Simulation summary

Q: What does Boltzmann equation in r2SCAN give for Hg3SeTe2 in Imm2, no. 44?
A: The mean width of the phonons, as a share of their frequency, at 300 K by the Boltzmann equation in r2SCAN is 10.29 %.

Task: estimate the Boltzmann equation in r2SCAN result for BaO6W2 in Cmcm, no. 63 (temperature: 300).
Answer: mean width of the phonons, as a share of their frequency, at 300 K by the Boltzmann equation in r2SCAN 1.12 % and share of the lattice thermal conductivity that is tunnelling between modes at 300 K by the Boltzmann equation in r2SCAN 3.00 %

Q: What does Boltzmann equation in r2SCAN+rVV10 give for Ag4TeSe5 in I4/m?
A: The mean width of the phonons, as a share of their frequency, at 300 K by the Boltzmann equation in r2SCAN is 13.18 %.

Q: What does Boltzmann equation in r2SCAN give for Ba3O9SrTa2 in P63/m, no. 176?
A: The mean width of the phonons, as a share of their frequency, at 300 K by the Boltzmann equation in r2SCAN is 11.33 %.

Task: estimate the Boltzmann equation in r2SCAN result for C2K2O4 in Pbam, no. 55.
Answer: mean width of the phonons, as a share of their frequency, at 300 K by the Boltzmann equation in r2SCAN 18.05 %

Q: What does Boltzmann equation in r2SCAN give for CaO4Sr3 in Pm-3m, no. 221?
A: The mean width of the phonons, as a share of their frequency, at 300 K by the Boltzmann equation in r2SCAN is 20.10 %.

Q: What does Boltzmann equation in r2SCAN+rVV10 give for AsSSc in Pnma, no. 62 (temperature: 300)?
A: The mean width of the phonons, as a share of their frequency, at 300 K by the Boltzmann equation in r2SCAN is 0.86 % and the share of the lattice thermal conductivity that is tunnelling between modes at 300 K by the Boltzmann equation in r2SCAN is 2.07 %.

Q: What does Boltzmann equation in r2SCAN give for Cl3InNa in R3, no. 146?
A: The mean width of the phonons, as a share of their frequency, at 300 K by the Boltzmann equation in r2SCAN is 13.51 %.

Q: What does Boltzmann equation in r2SCAN+rVV10 give for GdSbTe3 in Pnma (temperature: 300)?
A: The mean width of the phonons, as a share of their frequency, at 300 K by the Boltzmann equation in r2SCAN is 1.90 % and the share of the lattice thermal conductivity that is tunnelling between modes at 300 K by the Boltzmann equation in r2SCAN is 10.00 %.

Task: estimate the Boltzmann equation in r2SCAN+rVV10 result for InGeTe in R-3m.
Answer: mean width of the phonons, as a share of their frequency, at 300 K by the Boltzmann equation in r2SCAN 0.56 %

Task: estimate the Boltzmann equation in r2SCAN result for CLaO in C2/m, no. 12.
Answer: mean width of the phonons, as a share of their frequency, at 300 K by the Boltzmann equation in r2SCAN 20.53 %

Task: estimate the Boltzmann equation in r2SCAN+rVV10 result for CdHg4Se5 in I-4m2, no. 119.
Answer: mean width of the phonons, as a share of their frequency, at 300 K by the Boltzmann equation in r2SCAN 15.49 %

Task: estimate the Boltzmann equation in r2SCAN result for pyrochlore Lu2O7V2.
Answer: mean width of the phonons, as a share of their frequency, at 300 K by the Boltzmann equation in r2SCAN 25.01 %

Q: What does Boltzmann equation in r2SCAN give for AlGdO3 perovskite (temperature: 300, grain: 20)?
A: The mean width of the phonons, as a share of their frequency, at 300 K by the Boltzmann equation in r2SCAN is 1.77 % and the share of the lattice thermal conductivity that is tunnelling between modes at 300 K by the Boltzmann equation in r2SCAN is 6.56 %.

Task: estimate the Boltzmann equation in r2SCAN result for Ca3FeO6Rh in R-3c, no. 167 (temperature: 300).
Answer: mean width of the phonons, as a share of their frequency, at 300 K by the Boltzmann equation in r2SCAN 3.30 % and share of the lattice thermal conductivity that is tunnelling between modes at 300 K by the Boltzmann equation in r2SCAN 19.80 %

Q: What does Boltzmann equation in r2SCAN give for Br4Cs2Zn in Pnma, no. 62?
A: The mean width of the phonons, as a share of their frequency, at 300 K by the Boltzmann equation in r2SCAN is 35.50 %.